At the rev-vdW-DF2 on r2SCAN+rVV10 geometries level, one CO molecule in glassy GeSe2 (remark: not checked against measurements; a learned potential made the glass; in some cells counted from a lower form of the glass) shows a solution energy at the lowest site (from the free gas, negative if bound, median over 5 cells) of -0.27 eV.

According to rev-vdW-DF2 on r2SCAN+rVV10 geometries, one Xe atom in glassy TiSi2O6 (remark: not checked against measurements; a learned potential made the glass; in some cells counted from a lower form of the glass) has a solution energy at the lowest site (from the free gas, negative if bound, median over 5 cells) of -0.14 eV.

At the PBE0-D3(BJ) on r2SCAN+rVV10 geometries level, one HCl molecule in glassy GeS2 (remark: not checked against measurements; a learned potential made the glass; for the intact gas, which may also react with the glass) shows a solution energy at the lowest site (from the free gas, negative if bound, median over 5 cells) of -0.45 eV.

According to rev-vdW-DF2 on r2SCAN+rVV10 geometries, one He atom in glassy MgAl2O4 (remark: not checked against measurements; a learned potential made the glass) has a solution energy at the lowest site (from the free gas, negative if bound, median over 5 cells) of 0.22 eV.

At the r2SCAN on r2SCAN+rVV10 geometries level, one He atom in glassy Y2O3 (remark: not checked against measurements; a learned potential made the glass; in some cells counted from a lower form of the glass) shows a solution energy at the lowest site (from the free gas, negative if bound, median over 5 cells) of 0.30 eV.

According to r2SCAN+rVV10, one triplet O2 molecule in glassy SiO_x at x = 1.75 (Si40O70 structural model) (remark: not checked against measurements; the glass is a bond-switching model; the search can miss sites where the gas takes an electron or reacts) has a solution energy at the lowest site (from the free gas, negative if bound, median over 5 cells) of -0.30 eV and a solution energy at the lowest site with zero-point energy (from the free gas, negative if bound, median over 5 cells) of -0.29 eV.

At the r2SCAN on r2SCAN+rVV10 geometries level, one Kr atom in glassy Al3O3N (remark: not checked against measurements; a learned potential made the glass) shows a solution energy at the lowest site (from the free gas, negative if bound, median over 5 cells) of 2.60 eV.

At the PBE0-D3(BJ) on r2SCAN+rVV10 geometries level, one He atom in amorphous La2O3 (remark: not checked against measurements; a learned potential made the glass; in some cells counted from a lower form of the glass, or a structure isn't fully relaxed) shows a solution energy at the lowest site (from the free gas, negative if bound, median over 5 cells) of 0.11 eV.